{"compound": "a-Al2O3 slab with 7.2 surface OH per nm²", "system": "reaction SiH4 → SiH3* + H*, 1.11 nm² cell", "method": "ωB97M-V//r2SCAN+rVV10", "remark": "r2SCAN+rVV10 missed its lab check on barriers; includes a surface proton's move; one patch of a glass that a learned potential made; the slab has a lower form", "activation barrier (from the adsorbed state) [eV]": 1.10}
{"compound": "amorphous Si4O5N2", "system": "reaction Si-O + NH3 → Si-NH2 + H-O of one molecule with one Si-O bond, at one 1.67 Å bond picked for a low transition state and for a low product, with the attacked Si bonded to 3 O and 1 N, and the leaving O to 2 Si at an angle of 91° to the bond", "method": "PBE0-D3(BJ) on r2SCAN+rVV10 geometries", "remark": "the same calculation in r2SCAN+rVV10 missed its lab check on reaction energies; a learned potential made the glass; other bonds change too", "reaction energy (from the free gas and the empty glass, negative if favourable) [eV]": -0.76}
{"compound": "beta-Si3N4", "system": "vacancy-silicon pair (V(N)–Si(N)), charge -3, spin 1/2, on the N site with 3 Si at a mean 1.74 Å and the N site with 3 Si at a mean 1.74 Å, about C1 symmetry, nucleus: Si with 3 N at 1.85 to 1.90 Å and 1 Si at 2.34 Å, with the most spin", "method": "DD-PBE0 on HSE06 geometries", "net spin on the atom (in its Voronoi cell) [electrons]": 0.221}
{"compound": "4H-SiC", "space_group": "P63mc", "system": "carbon-site indium (In(C)), on the 2b site with 4 Si neighbours at a mean 1.88 Å", "method": "r2SCAN with HSE06 band edges", "remark": "a charge may not be stable; this method missed its lab check", "highest stable charge [e]": 4}
{"compound": "reaction CNH* → NH* + C* on Si-terminated C54-TiSi2(111)", "method": "rev-vdW-DF2", "remark": "not checked against measurements; the surface itself rearranges", "reaction energy (each species adsorbed separately) [eV]": -1.07}
{"compound": "gas-phase reaction TaF4(OtBu) → TaF4(OH) + Me2C=CH2", "method": "ωB97M-V//PBE0-D3(BJ)", "remark": "not checked against measurements", "reaction enthalpy at 298 K [kJ/mol]": 85.8, "Gibbs energy of reaction at 298 K and 1 bar [kJ/mol]": 32, "Gibbs energy of reaction at 500 K and 1 bar [kJ/mol]": -7, "Gibbs energy of reaction at 700 K and 1 bar [kJ/mol]": -47}
{"compound": "gaseous RuF2Cl2", "system": "name: dichlorodifluororuthenium", "method": "binary-encounter-Bethe (BEB) theory on Hartree-Fock orbitals with an ωB97M-V threshold", "remark": "not checked against measurements; Hartree-Fock's electronic state may differ from DFT's; a ground state's spin is unsure", "total electron-impact ionization cross section at 12 eV [Å²]": 0.0619, "total electron-impact ionization cross section at 15 eV [Å²]": 0.609, "total electron-impact ionization cross section at 20 eV [Å²]": 2.61, "total electron-impact ionization cross section at 30 eV [Å²]": 6.26, "total electron-impact ionization cross section at 50 eV [Å²]": 9.77, "total electron-impact ionization cross section at 70 eV [Å²]": 10.9}
{"compound": "Ru(0001) with adsorbed CHCHCO", "method": "rev-vdW-DF2", "net Bader charge on the adsorbate [e]": -0.94, "work function change on adsorption (one adsorbate per 1.02 nm²) [eV]": -0.18, "highest harmonic wavenumber of the adsorbate [cm-1]": 3022}
{"compound": "(001)-oriented monoclinic HfO2 on amorphous SiO2", "system": "O atom (bonded to 2 Si at 1.59 to 1.79 Å with an angle of 134°; 2.3 Å from the defect's centre; 4.1 Å into the amorphous SiO2 from the interface) at interstitial H (charge -1; 5.2 Å into the amorphous SiO2 from the interface) in a stack", "method": "HSE06 ΔSCF", "remark": "atoms' shifts narrowly missed their lab check; one small model of the interface", "core-level O 1s binding-energy shift (relative to the same atom without the defect) [eV]": -2.66}
{"compound": "inward diffusion of C at the Co/Si-terminated CoSi2(110) surface", "system": "1.2 C atoms/nm², from its most stable site up to 2.15 Å deep to that 2.15 to 4.3 Å deep", "method": "r2SCAN+rVV10 on rescaled rev-vdW-DF2 geometries", "remark": "not checked against measurements; a lower route may have been missed", "overall barrier (without zero-point energy) [eV]": 1.59}
{"compound": "Ag", "space_group": "Fm-3m", "system": "Si on Ag's site", "method": "r2SCAN + defect scattering theory", "residual resistivity in the dilute limit [μΩ cm per at.%]": 5.49}
{"compound": "the reaction PFO* → PF* + O* on Rh(111)", "method": "r2SCAN+rVV10//rev-vdW-DF2", "remark": "not checked against measurements; the slab's lower magnetic state isn't used", "reaction energy (each species adsorbed separately) [eV]": 0.05}
{"compound": "gaseous CrCl3⁺", "system": "cation of: chromium trichloride", "method": "ωB97M-V//ωB97X-D3(BJ)", "ground-state spin multiplicity": 3}
{"compound": "amorphous In-Zn-O with In:Zn = 1:3", "system": "In atom (bonded to 6 O; 3.86 Å from the defect) at interstitial H (charge -1; as a hydroxyl; nearest metals Zn at 2.3 Å, Zn at 2.3 Å, Zn at 2.4 Å, Zn at 2.5 Å and Zn at 2.7 Å)", "method": "r2SCAN", "remark": "such values missed their lab check, which had only other elements; a learned potential made the glass; it may ionize in a larger cell; metals trap two of the electrons, and in HSE06 such forms are almost never as stable as charge +1; includes a lasting rearrangement of the glass", "quadrupole coupling C_Q of ¹¹⁵In [MHz]": 62, "field-gradient asymmetry η": 0.61}
{"compound": "LaCu2Ge2 (lanthanum copper germanide)", "space_group": "I4/mmm", "system": "r2SCAN structure", "method": "r2SCAN + spin-orbit coupling + Boltzmann transport with a constant mean free path", "remark": "the same calculation in r2SCAN missed its lab check", "apparent carrier density from the size of the mean Hall coefficient at 295 K [×10²² cm⁻³]": 1.77, "Hall mobility at 295 K per nm of mean free path [cm²/(V s)]": 2.26}
{"compound": "Cu_Sc at the Σ5 (310)[001] STGB in L1₂ Al3Sc", "system": "substituting on the most compressed Sc site, one solute atom per 1.06 nm²", "method": "r2SCAN", "remark": "not checked against measurements", "segregation energy from a substitutional site in bulk Al3Sc (negative if bound) [eV]": -0.11}